Calculated properties

formula	space group	system	theory	remark	result
orthorhombic ordered Sn$_{0.5}$Si$_{0.5}$O$_{2}$ (100) surface	Pmn2$_{1}$, #31	slab thickness = 4.5 Å	DFT-PBE	doubtful: the cell's symmetry or starting geometry may have kept it from a lower structure	mean nearest-neighbour distance 1.743 Å; vertical distance between the film's topmost and bottommost nuclei 4.718 Å; minimum interatomic distance 1.549 Å
tetragonal NiCo$_{2}$S$_{4}$	I4$_{1}$/amd, #141	Pb$_\text{Co}$ defect, sublattice concentration 1/8	DFT-PBE	-	DOS near E$_{F}$ (about ±0.4 eV) 0.638 states/eV per atom
monoclinic NbWSe$_{4}$	Pm, #6	-	PBE+D3(BJ)	-	volume per atom 20 A^3/atom
trigonal HfZr$_{2}$CN$_{2}$	P$\bar{3}$m1, #164	-	PET-OMat-S (machine-learned potential)	-	bulk modulus B 229 GPa
rutile-type ZrO$_{2}$	-	La$_\text{Zr}$ defect, sublattice concentration 1/8	DFT-PBE	doubtful: it includes the strain energy of another functional's geometry	substitutional energy 3.1 eV
monoclinic AlGaO$_{3}$ (100) surface	-	slab thickness = 11.8 Å	DFT (LDA)	doubtful: it includes the strain energy of another functional's geometry	specific surface energy 1.1 J m⁻²
tetragonal K$_{2}$PdCl$_{4}$	P4/mmm, #123	neutral V$_\text{Pd}$ defect, periodic cell with 28 atoms	DFT (r2SCAN)	-	net spin magnetic moment per cell 2.001 μ_B; largest single-site spin moment (m$_{max}$) 0.228 μ_B
γ-Fe$_{2}$SiO$_{4}$	-	Al$_\text{Si}$ defect, sublattice concentration 1/4	DFT (LDA)	-	lattice parameter a 8.106 Å; average bond length at the dopant site (4 nearest neighbors) 1.767 Å; ΔV/V (per-atom volumes) 0.960 %
ε-GaTe	-	atomically thin sheet, 2L	HSE06@PBE	-	electron affinity χ 3.6 eV
tetragonal ordered InP$_{0.5}$As$_{0.5}$	P$\bar{4}$m2, #115	neutral V$_\text{In}$ defect, periodic cell with 32 atoms	DFT (LDA)	doubtful: the moment doesn't fit the electron count, so bands are partly filled on this k-mesh	net spin magnetic moment per cell 0.740 μ_B; largest single-site spin moment (m$_{max}$) 0.116 μ_B
BiSb$_{3}$Se$_{2}$Te$_{4}$	-	Pb$_\text{Sb}$ defect (site 1 of 3) in a sheet, sublattice concentration 1/6	DFT-PBE	doubtful: it includes the strain energy of another functional's geometry	substitutional energy 0.1 eV
rhombohedral Sb$_{2}$STe$_{2}$	R3m, #160	-	SevenNet-l3i5+D3(BJ) (machine-learned potential)	-	volume per atom 28 A^3/atom